r2SCAN+SOC gives LaAsP (space group P2₁/c, no. 14) (remark: doubtful: it includes the strain energy of another functional's geometry) an enthalpy of formation of -1.2 eV per atom.

r²SCAN gives NaICl₂ (space group P6₃/mmc, no. 194) an enthalpy of formation of -1.2 eV per atom.

PBEsol predicts that CsCoF₃ (space group P6₃/mmc, no. 194) has an enthalpy of formation of -2.1 eV per atom.

r2SCAN+SOC predicts that IrRh₅Pt₂Al₈ (space group Fmmm, no. 69) (remark: doubtful: it includes the strain energy of another functional's geometry) has an enthalpy of formation of -1.1 eV per atom.

PET-MAD-S 1.6 (machine-learned potential) gives Ta8Sn (space group I4/mmm) an enthalpy of formation of 0.0 eV per atom.

vdW-DF3-opt2 gives ordered W₀.₅Mo₀.₅SSe (space group C2/m, no. 12) (remark: doubtful: it includes the strain energy of another functional's geometry) an enthalpy of formation of -0.8 eV per atom.

r²SCAN predicts that TiV₃ZnAlC₂ (space group Cm, no. 8) has an enthalpy of formation of -0.6 eV per atom.

PET-MAD-S 1.6 (machine-learned potential) gives Y₃RhGa₃Sn₂ (space group P6̄2m, no. 189) an enthalpy of formation of -0.8 eV per atom.

LDA predicts that ZrPt2S6 (space group C2/m) (remark: doubtful: it includes the strain energy of another functional's geometry) has an enthalpy of formation of -0.9 eV per atom.

PET-OMat-S (machine-learned potential) gives KMo₃Te₃ (space group P6₃/m, no. 176) an enthalpy of formation of -0.5 eV per atom.

HSE06 predicts that MgCu₂Se₂ (space group R3̄m, no. 166) has an enthalpy of formation of -0.7 eV per atom.

BEEF-vdW gives ScTaAu₈ (space group P4/m, no. 83) an enthalpy of formation of -0.2 eV per atom.

BEEF-vdW gives Sc6Ru5 (space group Immm) an enthalpy of formation of -0.5 eV per atom.

PET-MAD-S 1.6 (machine-learned potential) gives TiAg₄Al (space group Cmmm, no. 65) an enthalpy of formation of 0.0 eV per atom.

PET-OMat-S (machine-learned potential) gives Y₄SnSbSe₂ (space group P2/m, no. 10) an enthalpy of formation of -1.4 eV per atom.

r2SCAN+rVV10 gives Mg₆Y₃ScCo₄ (space group Cm, no. 8) an enthalpy of formation of 0.0 eV per atom.

HSE06 gives TaMoRuCo₂Rh₃ (space group Pm, no. 6) an enthalpy of formation of -0.1 eV per atom.

r2SCAN+SOC predicts that Y5RuIr4 (space group P4/mmm) (remark: doubtful: it includes the strain energy of another functional's geometry) has an enthalpy of formation of -0.7 eV per atom.

r²SCAN predicts that YbPdZn (space group Pnma, no. 62) (remark: doubtful) has an enthalpy of formation of -0.7 eV per atom.

SCAN+rVV10 gives RhBiS (space group P2₁3, no. 198) (remark: doubtful: it includes the strain energy of another functional's geometry) an enthalpy of formation of -0.5 eV per atom.

HSE06 predicts that WAlO₄ (space group Pmmm, no. 47) (remark: doubtful: it includes the strain energy of another functional's geometry) has an enthalpy of formation of -2.3 eV per atom.

SevenNet-0 (machine-learned potential) gives Ba₆ScAl₃O₁₂ (space group Amm2, no. 38) an enthalpy of formation of -2.9 eV per atom.

rVV10 gives ordered Sn₀.₂₅Ge₀.₇₅Te (space group Amm2, no. 38) (remark: doubtful: it relaxed to a cell whose proportions differ from the given one's by over 8%) an enthalpy of formation of -0.1 eV per atom.

r2SCAN+SOC predicts that Rh₅Pt₂ (space group I4/mmm, no. 139) (remark: doubtful: it includes the strain energy of another functional's geometry) has an enthalpy of formation of 0.0 eV per atom.